DFT results

crystal; system; method; center–ligand internuclear distance R(Bi–O) [Å]; O–Bi–O valence angle [deg]
gaseous Bi(OH)2; name: dihydroxobismuth; ωB97X-D3(BJ); 2.061; 96